PBEsol on HSE06 geometries run on bixbyite In2O3 (Ia-3, #206), Mo_In–Mg_In center, charge +1, spin 1/2, on the In site with 6 O at a mean 2.18 Å and the In site with 6 O at a mean 2.19 Å, about C1 symmetry, nucleus: In with 6 O at 2.12 to 2.29 Å, 3.34 Å from the atom with the most spin finished: site spin magnetisation (Voronoi-cell integration) = 0.020 electrons
PBEsol on HSE06 geometries run on hafnon (HfSiO4), H_i–La_Hf center, charge +1, spin 1/2, about C1 symmetry, nucleus: La with 8 O at 2.24 to 2.50 Å and 1 H at 2.64 Å, part of the defect, 4.79 Å from the atom with the most spin (remark: the defect's images may have set the spin's place) finished: site spin magnetisation (Voronoi-cell integration) = 0.007 electrons
DD-PBE0 on HSE06 geometries run on wurtzite GaN (P6_3mc, #186), Mn_Ga–Ca_Ga center, charge 0, spin 3/2, about Cs symmetry, nucleus: Mn with 4 N at 1.77 to 1.93 Å, part of the defect and with the most spin finished: site spin magnetisation (Voronoi-cell integration) = 2.920 electrons
DD-PBE0 on HSE06 geometries run on zincblende InP (F-43m, #216), P_In, charge +1, spin 1/2, about C3v symmetry, nucleus: In with 4 P at 2.56 to 2.57 Å, 10.51 Å from the atom with the most spin, mean of 3 alike (remark: its structure isn't quite that of the measured centre) finished: site spin magnetisation (Voronoi-cell integration) = 0.003 electrons
DD-PBE0 on HSE06 geometries run on m-HfO2, Ti_Hf–Si_Hf center, charge -1, spin 1/2, about C1 symmetry, nucleus: Hf with 7 O at 2.05 to 2.25 Å, 3.33 Å from the atom with the most spin finished: site spin magnetisation (Voronoi-cell integration) = 0.003 electrons
r²SCAN on HSE06 geometries run on diamond cubic Si (Fd-3m, #227), Se_Si–Se_Si center, charge +1, spin 1/2, about D3d symmetry, nucleus: Si with 4 Si at 2.35 to 2.37 Å, 3.74 Å from the atom with the most spin, mean of 12 alike (remark: probably depends on the cell's size; sensitive to the k-mesh) finished: site spin magnetisation (Voronoi-cell integration) = 0.008 electrons
DD-PBE0 on HSE06 geometries run on B4 ZnO, Ni_Zn, charge 0, spin 1, about Cs symmetry, nucleus: Ni with 4 O at 1.96 to 1.99 Å, part of the defect and with the most spin finished: site spin magnetisation (Voronoi-cell integration) = 1.780 electrons
r²SCAN on HSE06 geometries run on zincblende GaAs, Ga_As–As_Ga center, charge -1, spin 1/2, about C3v symmetry, nucleus: Ga with 4 As at 2.45 to 2.46 Å, 9.32 Å from the atom with the most spin (remark: this charge is never the stable one) finished: site spin magnetisation (Voronoi-cell integration) = 0.002 electrons